Computed values

TiTaNiSi3 (No. 38) | BEEF-vdW | DOS near EF (about ±0.2 eV) 0.612 states/eV per atom
La4GeAsTe2 (No. 10), +1% isotropic strain within the (010) plane | DFT (PBEsol) | DOS near EF (about ±0.2 eV) 0.341 states/eV per atom | ΔE vs. the undeformed cell 2.195 meV atom⁻¹ | average in-plane stress (σxx + σyy)/2 (tensile > 0) 1.128 GPa